Sr₄Cu₂O₇ (space group Cmmm) by r2SCAN+rVV10 → shear modulus 34 GPa, E-modulus 86 GPa
double perovskite Sr₂TbRuO₆, (113̄) face by r²SCAN → E_surf 1.26 J/m2
barium trisulfide (BaS₃) (space group P4̄2₁m) by PBEsol, with the gap widened to HSE06's → electronic dielectric constant with a scissor shift to the HSE06 band gap 5.3, static dielectric constant ε0 with a scissor correction to the HSE06 gap 13.2
orthorhombic iron disilicide by HSE → theoretical band gap 1.60 eV; vs experiment: band gap 0.85 eV (orthorhombic β, 298 K, direct)
Cd₄ZnTe₅ (space group R3m) by HSE → lattice contribution to the thermal conductivity at 300 K, maximum over all directions (Boltzmann transport, HSE06) 4.63 W/mK
CuAu-ordered Ga₂AsP by r²SCAN → ρ 4.75 g/cc, energy relative to competing phases 8 meV per atom, cohesive energy 3.47 eV per atom
NbSe3 (space group P21/m), (10-1) surface by r2SCAN+rVV10 → workfunction 4.75 eV
wurtzite beryllium selenide by r²SCAN → theoretical band gap 3.73 eV; vs experiment: BeSe (F-43m): band gap 4.2 eV